Computed values

According to DFT (PBE), MnP-type RuP has a crystallographic density Dx of 8.07 g cm⁻³, a ΔE vs. competing phases of -53 meV per atom, an E_coh of 5.69 eV per atom and a total DOS at the Fermi energy of 0.65 per eV per atom. When RuP (Pnma) is measured, the density is 8.194 g/cm³ (x-ray).

At the r2SCAN meta-GGA level, Y2W3O12 (R32) shows a crystallographic density Dx of 4.16 g cm⁻³, a ΔE vs. competing phases of 34 meV per atom and an E_coh of 6.73 eV per atom. Experiment gives Y2W3O12 (Pbcn) a density of 4.4 g/cm³.

According to r2SCAN+rVV10, orthorhombic NbVO5 (Pnma, orthorhombic) has a crystallographic density Dx of 3.24 g cm⁻³, a ΔE vs. competing phases of 19 meV per atom and an E_coh of 6.43 eV per atom.

According to r2SCAN meta-GGA, orthorhombic KYTiO4 (Pnma, orthorhombic) has a crystallographic density Dx of 3.64 g cm⁻³, a ΔE vs. competing phases of 51 meV per atom and an E_coh of 6.23 eV per atom.

At the r2SCAN meta-GGA level, rhombohedral Rb4CdO3 (R3c, rhombohedral) shows a crystallographic density Dx of 4.05 g cm⁻³ and an E_coh of 2.71 eV per atom.

According to r2SCAN meta-GGA, eta-Hf3N2 (R-3m, rhombohedral) has a crystallographic density Dx of 13.50 g cm⁻³, a ΔE vs. competing phases of -28 meV per atom, an E_coh of 7.34 eV per atom and a total DOS at the Fermi energy of 0.25 per eV per atom.

According to DFT-LDA, Ba5Cd4Zn6O15 (C2/m) has a crystallographic density Dx of 7.15 g cm⁻³.

According to r2SCAN meta-GGA, cubic Ba2PtHg (Fm-3m, cubic) has a crystallographic density Dx of 8.87 g cm⁻³, a ΔE vs. competing phases of 112 meV per atom, an E_coh of 3.19 eV per atom and a total DOS at the Fermi energy of 0.82 per eV per atom.

At the r2SCAN+rVV10 level, monoclinic InZrF7 (P2_1, monoclinic) shows a crystallographic density Dx of 4.56 g cm⁻³, a ΔE vs. competing phases of 60 meV per atom and an E_coh of 5.12 eV per atom.

At the r2SCAN meta-GGA level, BaNi3ZnGa (P-6m2) shows a crystallographic density Dx of 7.60 g cm⁻³, an E_coh of 3.59 eV per atom and a total DOS at the Fermi energy of 0.416 per eV per atom.

At the r2SCAN+rVV10 level, monoclinic NaDyCl4 (P2/c, monoclinic) shows a crystallographic density Dx of 3.41 g cm⁻³ and a ΔE vs. competing phases of 14 meV per atom.

At the DFT (PBE) level, orthorhombic CsCu3Au6 (Cmmm, orthorhombic) shows a crystallographic density Dx of 10.50 g cm⁻³, an E_coh of 2.99 eV per atom and a total DOS at the Fermi energy of 0.26 per eV per atom.

At the r2SCAN+rVV10 level, tetragonal Sr12O11 (P4/mmm, tetragonal) shows a crystallographic density Dx of 4.92 g cm⁻³, an E_coh of 5.25 eV per atom and a total DOS at the Fermi energy of 0.061 per eV per atom.

At the vdW-DF3-opt2 level, rhombohedral NaAs4O6Cl (R3m, rhombohedral) shows a crystallographic density Dx of 3.61 g cm⁻³ and a ΔE vs. competing phases of 42 meV per atom.

At the r2SCAN meta-GGA level, LaRhGe (P4/nmm) shows a crystallographic density Dx of 7.90 g cm⁻³, an E_coh of 5.35 eV per atom and a total DOS at the Fermi energy of 0.52 per eV per atom.

At the vdW-DF3-opt2 level, orthorhombic HfP2S6 (Fdd2, orthorhombic) shows a crystallographic density Dx of 3.11 g cm⁻³ and a ΔE vs. competing phases of 13 meV per atom.

At the r2SCAN+rVV10 level, monoclinic AgPaTe3 (Cm, monoclinic) shows a crystallographic density Dx of 7.78 g cm⁻³, an E_coh of 4.07 eV per atom and a total DOS at the Fermi energy of 0.443 per eV per atom.

At the r2SCAN meta-GGA level, hexagonal BaCuSb (P6_3/mmc, hexagonal) shows a crystallographic density Dx of 6.11 g cm⁻³, a ΔE vs. competing phases of -26 meV per atom, an E_coh of 3.67 eV per atom and a total DOS at the Fermi energy of 0.05 per eV per atom.

According to r2SCAN+rVV10, triclinic CsInHf2O6 (P-1, triclinic) has a crystallographic density Dx of 6.92 g cm⁻³, a ΔE vs. competing phases of 42 meV per atom and an E_coh of 6.39 eV per atom.

According to r2SCAN meta-GGA, tetragonal NpSn2Ge (P4/mmm, tetragonal) has a crystallographic density Dx of 9.66 g cm⁻³, an E_coh of 4.01 eV per atom and a total DOS at the Fermi energy of 0.619 per eV per atom.

At the r2SCAN+U level, orthorhombic LiCrVO4 (Imma, orthorhombic) shows a crystallographic density Dx of 4.09 g cm⁻³ and a ΔE vs. competing phases of 23 meV per atom.

At the r2SCAN meta-GGA level, breithauptite (NiSb) (P6_3/mmc, hexagonal) shows a crystallographic density Dx of 8.75 g cm⁻³, an E_coh of 3.85 eV per atom and a total DOS at the Fermi energy of 0.43 per eV per atom. When it is measured, the density is 8.23 g/cm³ (hexagonal).

At the r2SCAN+rVV10 level, MgSnI4 (P-3m1) shows a crystallographic density Dx of 4.83 g cm⁻³, a ΔE vs. competing phases of 15 meV per atom and an E_coh of 2.71 eV per atom.

At the r2SCAN meta-GGA level, rhombohedral LiLuS2 (R-3m, rhombohedral) shows a crystallographic density Dx of 5.24 g cm⁻³, a ΔE vs. competing phases of -74 meV per atom and an E_coh of 5.03 eV per atom.